Computed values

1. lone Ru adatom at an A step (square microfacet) of Ru(0001), with Si at every third step-edge site: RPBE (remark: the same calculation in r2SCAN+rVV10 missed its lab check on metal adatoms; functionals disagree on its spin; the added element's arrangement is assumed) adsorption energy at the step's foot, from the free atom (negative if bound) -5.645 eV
2. single adatom of Ru at a step of type A (square microfacet) on Re(0001): r²SCAN+rVV10 (remark: this method missed its lab check on metal adatoms) adsorption energy at the step's foot, from the free atom (negative if bound) -7.042 eV
3. individual Al adatom at the Pd(111) B-step with triangular microfacets: r²SCAN+rVV10 (remark: this method missed its lab check on metal adatoms; the adatom is metastable, as it's lower once it enters or rearranges the surface; the slab's magnetism may be an artefact) adsorption energy at the step's foot, from the free atom (negative if bound) -5.895 eV
4. single adatom of Au at a step of type A (square microfacet) on Ag(111): r²SCAN+rVV10 (remark: this method missed its lab check on metal adatoms) adsorption energy at the step's foot, from the free atom (negative if bound) -3.748 eV
5. individual Pd adatom at the Al(111) B-step with triangular microfacets: PBEsol (remark: the same calculation in r2SCAN+rVV10 missed its lab check on metal adatoms; the adatom is metastable, as it's lower once it enters or rearranges the surface) adsorption energy at the step's foot, from the free atom (negative if bound) -5.652 eV
6. a single Au adatom at a B step (with a triangular microfacet) of Rh(111): PBEsol (remark: the same calculation in r2SCAN+rVV10 missed its lab check on metal adatoms) adsorption energy at the step's foot, from the free atom (negative if bound) -4.047 eV
7. individual Au adatom at the Hf(0001) B-step with triangular microfacets: RPBE (remark: the same calculation in r2SCAN+rVV10 missed its lab check on metal adatoms) adsorption energy at the step's foot, from the free atom (negative if bound) -4.046 eV
8. a single Pt adatom at an A step (with a square microfacet) of Os(0001): r²SCAN+rVV10 (remark: this method missed its lab check on metal adatoms) adsorption energy at the step's foot, from the free atom (negative if bound) -7.081 eV
9. single Fe adatom at a close-packed step of fcc Co(100): r²SCAN+rVV10 (remark: this method missed its lab check on metal adatoms) adsorption energy at the step's foot, from the free atom (negative if bound) -4.764 eV
10. isolated Al adatom at a close-packed step edge of W(110): PBEsol (remark: the same calculation in r2SCAN+rVV10 missed its lab check on metal adatoms) adsorption energy at the step's foot, from the free atom (negative if bound) -5.069 eV
11. isolated Ta adatom at a close-packed step edge of Cu(100): r²SCAN+rVV10 (remark: this method missed its lab check on metal adatoms; the adatom is metastable, as it's lower once it enters or rearranges the surface; functionals disagree on its spin) adsorption energy at the step's foot, from the free atom (negative if bound) -5.435 eV
12. isolated W adatom at a close-packed step edge of Ir(100): PBEsol (remark: the same calculation in r2SCAN+rVV10 missed its lab check on metal adatoms; the adatom is metastable, as it's lower once it enters or rearranges the surface) adsorption energy at the step's foot, from the free atom (negative if bound) -9.178 eV
13. single adatom of Co at a step of type A (square microfacet) on Mg(0001): PBEsol (remark: the same calculation in r2SCAN+rVV10 missed its lab check on metal adatoms; the adatom is metastable, as it's lower once it enters or rearranges the surface) adsorption energy at the step's foot, from the free atom (negative if bound) -3.968 eV